Compound & Space group & Case & Theory & Remark & Result \\
\hline
Ti4NiAg & P4/mmm & - & PET-OMat-S (machine-learned potential) & - & frequency of the lowest Γ-point optical mode (negative values denote imaginary frequencies) 90.81 1/cm \\
HgCd₃SSe₂Te & Cm & - & HSE06 hybrid DFT & - & volume per atom 30 Å³ per atom \\
LaGaSe2 & P21 & +3% biaxial strain in the (001) plane & B1WC & - & calculated electronic band gap 1.3 eV \\
CuAgIrTi & F4̄3m & - & optB86b-vdW & - & calculated electronic band gap 0.0 eV \\
Sn₃Si₅ & R3m & - & r2SCAN meta-GGA & - & frequency of the lowest Γ-point optical mode (negative values denote imaginary frequencies) 50.56 1/cm \\
Ga₂CaSe₄ & P4̄2m & - & r2SCAN meta-GGA & doubtful & orientationally averaged effective hole mass (harmonic average) 1.122 m0 \\
Sr₂H₃Br & P3̄m1 & - & AFQMC & - & cohesion energy 3.079 eV per atom \\
Cd₃Sn₂SSe₄ & R3m & lattice fixed to that of Sn₂Ge₃SSe₄ & GGA-PBEsol & - & density of electronic states g(E) within roughly 0.2 eV on either side of the Fermi level 0.092 states/eV per atom \\
Cu2GaBTe4 & I-4 & -0.5% uniaxial strain along [100] & r²SCAN+D4 & - & energy relative to the unstrained structure 0.126 meV/atom; uniaxial stress (tension positive) -0.327 GPa \\
Pt₇Sb & Fm3̄m & - & GGA-PBEsol & - & E_f -0.1 eV per atom \\
GaAlS2Se & Cm & - & r2SCAN meta-GGA & - & orientationally averaged effective hole mass (harmonic average) 1.051 m0 \\
Ca₄P₂ClI & R3̄m & - & mBEEF & - & volume per atom 28 Å³ per atom \\